First-principles data

- bridgmanite (magnesium metasilicate), neutral O vacancy (VO) (3-fold site), 40-atom supercell: DFT-PBEsol largest displacement of a host atom 0.116 Å
- Ga2 S2 Te1 (1 0 0) surface (I41md, no. 109), film thickness 10.8 Å: r²SCAN+rVV10 (remark: doubtful: the cell's symmetry or starting geometry may have kept it from a lower structure) calculated band gap 0.00 eV
- Pb3 Se2 Sn2 Te3 (0 1 0) surface (Imm2, no. 44), film thickness 12.5 Å: WC conduction band minimum below the vacuum level 3.66 eV
- GaAlP2 (gallium aluminum phosphide) (R3m, no. 160), (11-20) facet, film thickness 9.7 Å: DFT-PBE mean nearest-neighbour (NN) spacing 2.360 Å, film thickness (nucleus to nucleus) 8.180 Å, smallest interatomic separation 2.336 Å